Calculated properties

## Ge2Si2N4SO (Cm)
HSE06+D3(BJ) results
remark: doubtful: it includes the strain energy of another functional's geometry
ΔE<sub>mix</sub> vs. Cm GeSiN<sub>2</sub>O and Cm GeSiN<sub>2</sub>S: -59.57 meV atom⁻¹